When a substitutional As impurity at the Sb site (As_Sb) in rhombohedral diantimony tritelluride (R-3m) is calculated with HSE06 hybrid DFT, the shortest As–Te bond length, q = 0 is 2.76 angstrom and the displacement of As from the lattice site in charge state 0 is 0.03 angstrom.